## CaAu6Ga in P4/mmm
DFT-r2SCAN results
remark: elastically unstable
elastic stiffness constant C11: 104 GPa
elastic stiffness constant C12: 109 GPa
elastic stiffness constant C13: 92.6 GPa
elastic stiffness constant C33: 136 GPa
elastic stiffness constant C44: 31.7 GPa
elastic stiffness constant C66: 32.3 GPa

## Sr2Pd2Sn3 in C2/m
DFT-r2SCAN results
D(EF) with spin-orbit interaction: 0.48 per eV per atom

## Ti3Co4In in R-3m, No. 166
DFT-r2SCAN results
ρλ figure of merit along the worst transport axis: 31.9 ×10⁻¹⁶ Ω m²
degree of transport spin polarisation: 100 %

## CoPt2 in I4/mmm, No. 139
DFT-r2SCAN results
electric field gradient (EFG) Vzz at cobalt nuclei: -6.28 ×10²¹ V/m²
cobalt electric field gradient (EFG) asymmetry parameter: 0.00
abs(CQ) for Co: 63.8 MHz
highest zero-field quadrupole resonance frequency of the Co nuclei: 13.7 MHz

## MgIn2 in Cmcm, No. 63
DFT-r2SCAN results
interband imaginary permittivity ε″ at 0.5 eV: 174
interband imaginary permittivity ε″ at 0.75 eV: 116
interband imaginary permittivity ε″ at 1 eV: 95
interband imaginary permittivity ε″ at 1.25 eV: 47
interband imaginary permittivity ε″ at 1.5 eV: 30
interband imaginary permittivity ε″ at 2 eV: 12

## ScZr4S8 in R-3m
DFT-r2SCAN results
elastic stiffness constant C11: 153 GPa
elastic stiffness constant C12: 35.2 GPa
elastic stiffness constant C13: 35.9 GPa
elastic stiffness constant C33: 90.7 GPa
elastic stiffness constant C44: 39.2 GPa
elastic stiffness constant C14: -10.2 GPa

## Na3Cd2SbO6 in C2/m
r2SCAN shifted to the HSE06 gap results
refractive index in the long-wavelength limit: 1.85
high-frequency relative permittivity: 3.43
RI at 589 nm: 1.89
optical anisotropy Δn in the long-wavelength limit: 0.069
optical birefringence at 589 nm: 0.076
reciprocal dispersive power: 28

## C20H32Cl9In3P4 in P1, No. 1
r2SCAN+rVV10 results
calculated bandgap: 3.6 eV

## Ag3VS4 in P-43m
r2SCAN+rVV10 results
splitting of the top two valence bands: 0.00 eV

## CsCdMoF6 in Imma
r2SCAN+U results
mean Bader atomic volume of cesium: 42.1 Å^3
mean Bader atomic volume of cadmium: 14.4 Å^3
mean Bader atomic volume of molybdenum: 13.0 Å^3
mean Bader atomic volume of fluorine: 16.5 Å^3

## BaPd8P2 in C2/m, No. 12
DFT-r2SCAN results
ρλ figure of merit along the worst transport axis: 34.3 ×10⁻¹⁶ Ω m²

## La2IrAg in P2_1/m, No. 11
DFT-r2SCAN results
La 5d PDOS at EF (states/eV/La atom): 0.82
La 4f PDOS at EF (states/eV/La atom): 0.069
Ir 5d PDOS at EF (states/eV/Ir atom): 0.17
Ag 4d PDOS at EF (states/eV/Ag atom): 0.028

## MnCrVO4 in Imma
r2SCAN+U results
VBM offset between the two spin channels: 0.68 eV
opposite-spin conduction band edge above the CBM: 0.82 eV

## Li4MnRhO6 in C2, No. 5
r2SCAN+U shifted to the HSE06 gap results
RI at 589 nm (along c): 2.35
index of refraction for 589 nm light polarized perpendicular to the bc-plane: 2.75
nb(589 nm): 2.74

## La6FeGe2S14 in P3, No. 143
DFT-r2SCAN results
electron effective mass in the ab plane: 13 m0
effective mass of electrons along the crystallographic c axis: 3.5 m0

## La8CuAl2 in C2/m, No. 12
DFT-r2SCAN results
interband imaginary permittivity ε″ at 0.5 eV: 95
interband imaginary permittivity ε″ at 0.75 eV: 66
interband imaginary permittivity ε″ at 1 eV: 45
interband imaginary permittivity ε″ at 1.25 eV: 40
interband imaginary permittivity ε″ at 1.5 eV: 35
interband imaginary permittivity ε″ at 2 eV: 25